With LAK + Landauer transport, we obtain for Ru at the Σ9 (114)[1-10] symmetric tilt grain boundary in fcc Rh (substituting for Rh, 3.26 solute atoms per nm²) (remark: the same calculation in r2SCAN missed its lab check on pure metals' clean boundaries; may not be converged) a change in specific resistance relative to the clean grain boundary of 0.032 fΩ m², a resistance-area product of 0.431 fΩ m², a mean electron reflectance of 50.8 % and a Landauer conductance divided by cross-sectional area of 1.177 ×10¹⁵ S/m².
With r2SCAN + Landauer transport, we obtain for Ta at the symmetric Σ3 (111)[1-10] tilt GB in body-centered cubic W (substituting for W, 1.44 solute atoms per nm²) (remark: this method missed its lab check on pure metals' clean boundaries; may not be converged) a change in specific resistance relative to the clean grain boundary of -0.010 fΩ m², a resistance-area product of 1.46 fΩ m², a mean electron reflectance of 55.3 % and a Landauer conductance divided by cross-sectional area of 0.3788 ×10¹⁵ S/m².
Calculations on zinc at the (001) twist boundary (Σ5) of fcc iridium (substituting for Ir, 2.71 solute atoms per nm²) with PBEsol+SOC + Landauer transport (remark: the same calculation in r2SCAN missed its lab check on pure metals' clean boundaries; may not be converged) yield a change in specific resistance relative to the clean grain boundary of 0.173 fΩ m², a resistance-area product of 0.785 fΩ m², a mean electron reflectance of 60.2 % and a Landauer conductance divided by cross-sectional area of 0.7662 ×10¹⁵ S/m².
With PBEsol + Landauer transport, we obtain for P at the Σ17 (410) symmetric tilt grain boundary about [001] in fcc Cu (substituting for Cu, 3.79 solute atoms per nm²) (remark: the same calculation in r2SCAN missed its lab check on pure metals' clean boundaries; may not be converged) a change in specific resistance relative to the clean grain boundary of 0.291 fΩ m², a resistance-area product of 0.419 fΩ m², a mean electron reflectance of 32.3 % and a Landauer conductance divided by cross-sectional area of 0.7713 ×10¹⁵ S/m².